Calculated properties

r2SCAN+rVV10 run on PdSb7Te16F48 (space group P1) finished: bulk modulus = 23 GPa
r2SCAN run on Zn4TeSe3 (space group I-42m) finished: bulk modulus = 61 GPa
r2SCAN run on AuSbTe (space group C2/c) finished: bulk modulus = 26 GPa
r2SCAN run on Zr15GeO32 (space group P1) finished: bulk modulus = 194 GPa
r2SCAN+rVV10 run on Ti2PSe2 (space group R-3m) finished: bulk modulus = 54 GPa
r2SCAN+rVV10 run on Mg5Al7O16 (space group P2/m) finished: bulk modulus = 191 GPa
r2SCAN run on KSr2Si4O10F (space group P2_1/c) finished: bulk modulus = 59 GPa
r2SCAN run on Ba2Nb2O7 (space group C2/m) finished: bulk modulus = 51 GPa